Mn2S3 (dimanganese trisulfide) (P-31c, #163) / DFT (r2SCAN) / net magnetization: 0.0 Bohr magnetons per atom
Eu2MgNbO6 (P21/c, #14) / DFT (r2SCAN) / net magnetization: 1.3 Bohr magnetons per atom